DFT results

Formula, Symmetry, Case, Method, Work function [eV]
AlZn2BaGe, "I4mm, tetragonal", "(1 0 0) slab, 11.1 Å thick", hybrid DFT (HSE06), 3.32
RuCo2Ni2Al5, Cm, "(11-20) surface, 8.1 Å film", DFT-PBEsol, 4.95
Al8CuRu3, "Immm, orthorhombic", "(0 1 0) slab, 12.5 Å thick", r2SCAN+SOC, 3.38
GaHf6P2, "P-62m, hexagonal", "(10-10) slab, 12.3 Å thick", DFT-PBEsol, 3.80